{"formula": "vacuum-separated HfO₂ (001) slab containing 4 cation layers and constructed from the monoclinic structure (space group P21/c)", "case": "in-plane lattice relaxed, with areas as cut, bare", "xc": "r2SCAN+rVV10", "remark": "this method missed its lab check; the film left that phase as it relaxed, and what it became depends on the search", "cation layer 1–2 spacing change vs. bulk (layer 1 at surface, avg. of both sides) [%]": -7.0, "cation layer 2–3 spacing change vs. bulk (layer 1 at surface, avg. of both sides) [%]": 10.7}